Computed values

low-density a-InGaZnO4 model with ρ = 5.53 g·cm⁻³, Ga atom (bonded to 4 O; 3.68 Å from the defect) at an O vacancy holding two H (charge 0; as two H on metals; the missing O was bonded to 2 In, 1 Ga and 1 Zn; nearest metals Ga at 1.7 Å, Zn at 2.1 Å, In at 2.5 Å, In at 2.8 Å and Ga at 2.9 Å) / HSE06 on r2SCAN geometries (remark: such values missed their lab check; a learned potential made the glass) / quadrupole coupling C_Q of ⁷¹Ga: -8.1 MHz